Calculated properties

Within HSE03, vanadium substituting for hafnium in HfZr4O10 in I4/m, #87 (on 1 of 4 sublattice sites) is found to have a calculated E_LUMO − E_HOMO of 2.088 eV, a net μ_spin per cell of 1 μ_B and a largest local magnetic moment (spin contribution) of 0.950 μ_B.
A neutral As-on-Sb antisite (site 4 of 5) in In3Al3AsSb5 in Pm (24-atom cell) was studied in WC, where its calculated E_LUMO − E_HOMO equals 0.084 eV.
Arsenic substituting for germanium (next to 6 Li) in Li2SrHfGe2 in P-62m, #189 (on 1 of 12 sublattice sites) was studied in revTPSS, where its calculated E_LUMO − E_HOMO equals 0.000 eV.
Within rev-vdW-DF2, iron substituting for tin in HfSnS2Se2 in P3m1, #156 (on 1 of 4 sublattice sites) is found to have a calculated E_LUMO − E_HOMO of 0.000 eV.
Germanium substituting for arsenic (next to 4 Al) in InGa2Al2As5 in R3m, #160 (Ge doping level: 20%) was studied in PBEsol+D3(BJ), where its calculated E_LUMO − E_HOMO equals 0.000 eV.
Nitrogen substituting for oxygen (site 2 of 6) in Ga4SnSiO10 in Amm2, #38 (N doping level: 3.33%) was studied in HSE06@PBE, where its calculated E_LUMO − E_HOMO equals 2.523 eV, its net μ_spin per cell equals 1 μ_B and its largest local magnetic moment (spin contribution) equals 0.275 μ_B.
Tin substituting for arsenic (site 3 of 3) in Ga2AsSb in Pmm2, #25 (Sn doping level: 16.7%) was studied in AM05, where its calculated E_LUMO − E_HOMO equals 0.000 eV.
Within PBE+D3(BJ), Cl substituting for Se (site 1 of 3) in Sb2TeSe in P3m1 (1 in 12) is found to have a calculated E_LUMO − E_HOMO of 0.000 eV.
A neutral oxygen-site vacancy (next to 1 Li and 3 Mn) in Li2Mn3NbO8 in C2/m, #12 (28 atoms/cell) was studied in GGA-PBE (remark: doubtful: the moment doesn't fit the electron count, so bands are partly filled on this k-mesh), where its calculated E_LUMO − E_HOMO equals 0.000 eV.
Within GGA-PBEsol, cubic cobaltosic oxide is found to have a calculated E_LUMO − E_HOMO of 0.195 eV.
Within PBE+rVV10L, a neutral oxygen-site vacancy (6-fold site) in BaPbZr2O6 in Amm2, #38 (30 atoms/cell) (remark: doubtful) is found to have a calculated E_LUMO − E_HOMO of 0.182 eV.
Within rSCAN, a neutral germanium-site vacancy (site 1 of 2) in SnGeSiN4 in Pm, #6 (28 atoms/cell) is found to have a calculated E_LUMO − E_HOMO of 0.121 eV.
A neutral cadmium-on-platinum antisite defect in CdPtF6 in R-3, #148 (32 atoms/cell) was studied in GGA-PBE, where its calculated E_LUMO − E_HOMO equals 0.000 eV.
Phosphorus substituting for silicon in Sn5Si3 in P-43m, #215 (on 1 of 12 sublattice sites) was studied in r²SCAN, where its calculated E_LUMO − E_HOMO equals 0.000 eV.
Sulfur substituting for nitrogen (site 2 of 4) in In3GaN4 in P3m1, #156 (on 1 of 16 sublattice sites) was studied in GGA-PBE, where its calculated E_LUMO − E_HOMO equals 0.000 eV.
Bi substituting for Te (site 3 of 3) in SnGe4Te5 in Cm (20% Bi) was studied in r²SCAN, where its calculated E_LUMO − E_HOMO equals 0.000 eV.